According to MS1, tetragonal Ta2Tl (I4/mmm) has a density of states within about 0.2 eV of the Fermi energy of 0.644 states/eV per atom and a Fermi-surface average of v_F of 4.286 10⁵ m/s.